Calculated properties

Formula; Symmetry; Functional; net magnetization [μB per atom]
C2I; P2/c, #13; r²SCAN+rVV10; 0.00